formula; symmetry; case; measured; theory; result
Mn₂Ga₂Ge; P3̄m1, trigonal; -; -; DFT (r2SCAN); "mass density 7.010 g/cc; average nearest-neighbor distance 2.502 Å; a 4.159 Å; lattice constant c 5.090 Å; mean distance between the manganese site and the 11 closest atoms 2.620 Å"
TaMo4; I4/m; +3.6% biaxial strain in the (001) plane; -; DFT (r2SCAN); average volume per atom 16.8 Å³/atom
Fr₂MoAgBr₆; Fm3̄m, cubic; -; -; r2SCANh; net magnetic moment μ 0.30 Bohr magnetons per atom
Eu₄O₄SeS; C2/m, monoclinic; -; -; DFT-PBEsol; bulk modulus B 97 GPa
PtB; Cmcm; -; -; DFT-PBEsol; minimum optical phonon frequency ω_min at the Γ point (imaginary modes negative) -98.19 1/cm
RbNaCdTe₂; I4̄m2, tetragonal; -; -; r2SCAN+D3(BJ); static dielectric constant κ 11.3
Ag₂HgGeTe₄; I4̄, tetragonal; +1.5% equibiaxial strain in (001); -; MACE-MPA-0 (machine-learned potential); average volume per atom 33.9 Å³/atom
Pt₂NiSi₆; P3̄m1, trigonal; -; -; AM05; DOS within ~0.2 eV of EF 0.296 states/eV per atom
MnAl₃; Pm3̄m, cubic; pressure: 12 GPa; MnAl3 (phase not stated) at ambient pressure: band gap = 0 eV (metallic, no gap); PBEsol+DMFT; computed bandgap 0.00 eV
scandium oxysulphide (Sc₂O₂S); P3̄m1, trigonal; +3% equibiaxial strain in (0001); -; sX-LDA; computed minimum direct band gap 3.574 eV
Ga3AlAsSb3; P3m1; -2% uniaxial strain along [11-20]; -; DFT (r2SCAN); "a 4.252 Å; lattice constant c 14.07 Å; mass density 5.166 g/cc; average nearest-neighbor distance 2.570 Å; shortest bond length from As to its first coordination sphere 2.471 Å; maximum distance from As to its first-shell neighbors 2.572 Å"
PdSnS₂; R3̄m, rhombohedral; -; -; SG4; computed bandgap 0.00 eV